Simulation summary

DFT (PBEsol) predicts that Fe8Co3Pt2Ni3 (Amm2) (+1.6% biaxial strain in the (100) plane) has a length of lattice vector a of 2.556 Å, a b-axis lattice constant of 5.211 Å, a unit-cell parameter c of 28.24 Å, a ρ of 10.51 g/cc, an avg. NN distance r_NN of 2.505 Å and a shortest bond length from Co to its first coordination sphere of 2.462 Å.

DFT (PBEsol) predicts that CaNiO2 (P4/mmm) (at 8 GPa) (remark: doubtful) has a mean Fermi velocity ⟨v_F⟩ of 2.471 10⁵ m/s, a spin polarisation near the Fermi level of -46.40 % and a highest spin magnetic moment among all atomic sites of 0.315 Bohr magnetons.

r2SCAN meta-GGA gives Al5Ni3Pt2 (C2/m, #12) (+3% equibiaxial strain in (001)) a calculated energy band gap of 0.0 eV.

MS-B86bl gives ordered TaGa0.75Al0.25 (Pmm2, #25) a ΔE_f of -0.2 eV/atom.

r2SCAN meta-GGA gives Sc2Rh4ZnPb (R-3m) a bulk modulus K of 164 GPa.

DFT (PBEsol) predicts that Ga2In2PSb3 (R-3m, #166) has a bulk modulus K of 65 GPa.

DFT (PBEsol) gives CaCd2S3 (C2/m, #12) an average Cd-site bond length (6 nearest neighbors) of 2.713 Å.

r2SCAN meta-GGA predicts that K2VBr6 (Fm-3m) (no spin) (remark: doubtful: it includes the strain energy of another functional's geometry) has an energy relative to the solution obtained from ferromagnetic initial spins of 385.7 meV per V atom.